Calculated properties

InP(110) (clean surface), W atom (in F5W; bonded to 5 F, and to P of the surface) of the adsorbed product of the step WF6 → WF5* + F*, coverage 0.68 per nm²; HSE06 ΔSCF on r²SCAN+rVV10 geometries (remark: not checked against measurements; the product may have lower forms; less sure, as electrons probably drifted into a level that the hole pulls down; less sure for a transition metal in a compound); W 4f7/2 BE shift from W with 6 bonded F neighbors in WF$_6$ vapor -5.65 eV
Al(111) (clean surface), W atom (in Cl3W; bonded to 3 Cl, and to 6 Al of the surface) of the adsorbed product of the step WCl4* → WCl3* + Cl* (earlier: WCl5 dissociates at its bond to Cl), coverage 0.91 per nm²; RPBE ΔSCF on r²SCAN+rVV10 geometries (remark: not checked against measurements; the product may have lower forms; less sure for a transition metal in a compound); XPS chemical shift of W 4f7/2 vs. W bonded to 6 F in WF$_6$(g) (adsorbate-free surface work function added) -10.43 eV
TiSi$_2$(001) (Strukturbericht C54, clean surface), W atom (in Cl3W; bonded to 3 Cl, and to 2 Si and 2 Ti of the surface) of reacted WCl6 (split into Cl3W (on Si and Ti) and 3 × Cl (on Ti)), coverage 0.64 per nm²; RPBE ΔSCF on r²SCAN+rVV10 geometries (remark: not checked against measurements; the thin slab distorts; the surface is metastable, as it has a lower form; other products may be lower; less sure for a transition metal in a compound); XPS chemical shift of W 4f7/2 vs. W bonded to 6 Cl in WCl$_6$(g) (adsorbate-free surface work function added) -7.59 eV
Co(0001) (clean surface), W atom (bonded to 6 F, and to Co of the surface) of intact adsorbed WF6, coverage 1.19 per nm²; PBEsol ΔSCF on r²SCAN+rVV10 geometries (remark: not checked against measurements; partly dissociated, with a bond stretched by over 18%; about the mean of a spin-split line; less sure for a transition metal in a compound); XPS chemical shift of W 4f7/2 vs. W bonded to 6 F in WF$_6$(g) (adsorbate-free surface work function added) -6.17 eV